hexagonal Sc2Mg2Zr4Nb2Al9 [P-6m2, hexagonal] by r2SCAN -> enthalpy of formation -0.4 eV/atom
tetragonal Hf31RuO64 [P-42m, tetragonal] by r2SCAN -> crystal density 10.44 g/cc, formation energy ΔEcp relative to the most competing phases 64 meV per atom, cohesive energy of the solid 7.67 eV/atom
triclinic CuAu7(SeO3)8 [P-1, triclinic] by optB86b-vdW -> mean atomic volume 16 Å^3/atom
tetragonal EuZn7Ni8(CN)32 [I-42m, tetragonal] by HSEsol -> mean atomic volume 18 Å^3/atom
rhombohedral LaInSbN [R3m, rhombohedral] by r2SCAN -> crystal density 6.39 g/cc, formation energy ΔEcp relative to the most competing phases -2 meV per atom, cohesive energy of the solid 4.31 eV/atom
Hg2GaSn [I-42d] by r2SCAN+rVV10 -> net magnetic moment μ 0.0 μ_B/atom
BaReO3 [Pm-3m] by r2SCAN -> crystal density 9.35 g/cc, formation energy ΔEcp relative to the most competing phases 51 meV per atom, cohesive energy of the solid 5.93 eV/atom
BaCaMgTe3 [Cmcm] by r2SCAN+rVV10 -> net magnetic moment μ 0.0 μ_B/atom